Calculated properties

- CaLaO2(O2) (Cm, No. 8): DFT-r2SCAN magnitude of CQ(La) 26.6 MHz, highest-frequency La NQR line 5.69 MHz
- LaAlGe (lanthanum aluminum germanide) (P-6m2, No. 187): DFT-r2SCAN spectral extent of optical hyperbolicity 0.00 eV, average imaginary part of the interband relative permittivity (800–2500 nm) 43
- Y2IrInC (P4/mmm): DFT-r2SCAN mean atoms-in-molecules (AIM) charge on Y 1.69 e, mean atoms-in-molecules (AIM) charge on Ir -0.85 e, mean atoms-in-molecules (AIM) charge on In -1.08 e, mean atoms-in-molecules (AIM) charge on C -1.44 e
- MnIn2Cl4 (Pbam, No. 55): r2SCAN+U+rVV10 CBM effective mass 0.48 m_e
- LiBa2CuP2 (P-6m2, No. 187): r2SCAN shifted to the HSE06 gap refractive index in the long-wavelength limit 3.00, ion-clamped dielectric constant 9.00, n(589 nm) 4.08, Δn (long-wavelength limit) 0.149, birefringence at 589 nm 0.502, direct optical absorption onset E_onset at 1 μm⁻¹ 1.66 eV
- Sr2YPt4Sn3 (P-4m2, No. 115): DFT-r2SCAN DOS at EF with SOC 0.44 per eV per atom
- SrMgIn2Al (I-4m2): DFT-r2SCAN plasma frequency 4.28 eV, square root of the mean-square Fermi velocity 9.14 ×10⁵ m/s, ρλ 25.2 ×10⁻¹⁶ Ω m², ħω_p,min 2.76 eV, maximum plasma frequency 4.86 eV, ρλ product along the best axis 19.7 ×10⁻¹⁶ Ω m²
- C16H12O2S2 (P21/c): r2SCAN+rVV10 valence-band separation Ev1 − Ev2 0.00 eV